Simulation summary

When CuO$_{7}$P$_{2}$Zn (space group P$\bar{1}$, No. 2) is calculated with DFT-r2SCAN, the elastic constant (C24) is -17.4 GPa, the elastic constant (C25) is 30.4 GPa, the elastic constant (C26) is 2.3 GPa, the elastic constant (C34) is -10.8 GPa, the elastic constant (C35) is 26.7 GPa and the elastic constant (C36) is -5.9 GPa.

We ran DFT-r2SCAN on C$_{3}$La$_{3}$W (space group Cmcm, No. 63) and found that its elastic constant (C44) is 46.9 GPa, its elastic constant (C55) is 37.8 GPa and its elastic constant (C66) is 37.5 GPa.

We ran DFT-r2SCAN on CsBrF6 (space group R-3) and found that its elastic constant (C11) is 28.0 GPa, its elastic constant (C12) is 8.6 GPa, its elastic constant (C13) is 4.7 GPa, its elastic constant (C33) is 33.5 GPa, its elastic constant (C44) is 2.4 GPa and its elastic constant (C14) is 0.2 GPa.

When O$_{4}$PtZn$_{2}$ (space group Imma, No. 74) is calculated with DFT-r2SCAN, the elastic constant (C44) is 69.2 GPa, the elastic constant (C55) is 54.9 GPa and the elastic constant (C66) is 41.8 GPa.

When La6Mg5Sn (space group Cmmm) is calculated with DFT-r2SCAN, the elastic constant (C11) is 77.6 GPa, the elastic constant (C12) is 4.2 GPa, the elastic constant (C13) is 31.7 GPa, the elastic constant (C22) is 75.7 GPa, the elastic constant (C23) is 30.9 GPa and the elastic constant (C33) is 47.9 GPa.

We ran DFT-r2SCAN on Ca$_{2}$NbO$_{6}$Rh (space group P2$_{1}$/c, No. 14) and found that its elastic constant (C11) is 278 GPa, its elastic constant (C12) is 170 GPa, its elastic constant (C13) is 98.7 GPa, its elastic constant (C22) is 303 GPa, its elastic constant (C23) is 99.3 GPa and its elastic constant (C33) is 357 GPa.

When Cr$_{2}$Ni$_{3}$Rh$_{4}$ (space group C2/m, No. 12) is calculated with DFT-r2SCAN, the elastic constant (C44) is 156 GPa, the elastic constant (C55) is 97.9 GPa, the elastic constant (C66) is 144 GPa, the elastic constant (C15) is 40.1 GPa, the elastic constant (C25) is 3.2 GPa and the elastic constant (C35) is -31.3 GPa.

When OsV (space group Pm$\bar{3}$m, No. 221) is calculated with DFT-r2SCAN, the elastic constant (C11) is 464 GPa, the elastic constant (C12) is 212 GPa and the elastic constant (C44) is 154 GPa.

When Ba$_{2}$ClF$_{7}$Ni$_{2}$ (space group P2$_{1}$/m, No. 11) is calculated with r2SCAN+U, the elastic constant (C46) is -3.4 GPa.

When BiCa$_{2}$InO$_{6}$ (space group P2$_{1}$/c, No. 14) is calculated with DFT-r2SCAN, the elastic constant (C46) is 0.3 GPa.

When MnO$_{7}$P$_{2}$Rb (space group P2$_{1}$/c, No. 14) is calculated with r2SCAN+U, the elastic constant (C46) is -2.6 GPa.

When Cl$_{2}$Cu$_{3}$O$_{6}$Se$_{2}$ (space group P$\bar{1}$, No. 2) is calculated with DFT-r2SCAN, the elastic constant (C44) is 8.9 GPa, the elastic constant (C55) is 27.1 GPa, the elastic constant (C66) is 11.3 GPa, the elastic constant (C14) is 4.2 GPa, the elastic constant (C15) is -13.5 GPa and the elastic constant (C16) is 0.2 GPa.

We ran DFT-r2SCAN on NiZn$_{4}$Zr (space group Pmma, No. 51) and found that its elastic constant (C11) is 136 GPa, its elastic constant (C12) is 114 GPa, its elastic constant (C13) is 109 GPa, its elastic constant (C22) is 190 GPa, its elastic constant (C23) is 63.0 GPa and its elastic constant (C33) is 212 GPa.

We ran DFT-r2SCAN on Au$_{2}$Ba$_{2}$Cu (space group C2/m, No. 12) and found that its elastic constant (C44) is 17.4 GPa, its elastic constant (C55) is 16.7 GPa, its elastic constant (C66) is 15.9 GPa, its elastic constant (C15) is -5.5 GPa, its elastic constant (C25) is -1.7 GPa and its elastic constant (C35) is -4.2 GPa.

We ran DFT-r2SCAN on Ge$_{2}$Os (space group C2/m, No. 12) and found that its elastic constant (C11) is 388 GPa, its elastic constant (C12) is 91.9 GPa, its elastic constant (C13) is 113 GPa, its elastic constant (C22) is 294 GPa, its elastic constant (C23) is 102 GPa and its elastic constant (C33) is 346 GPa.

When C12H9Cl2N5OZn2 (space group C2/c) is calculated with r2SCAN+rVV10, the elastic constant (C11) is 21.9 GPa, the elastic constant (C12) is 12.3 GPa, the elastic constant (C13) is 19.7 GPa, the elastic constant (C22) is 48.7 GPa, the elastic constant (C23) is 11.2 GPa and the elastic constant (C33) is 98.1 GPa.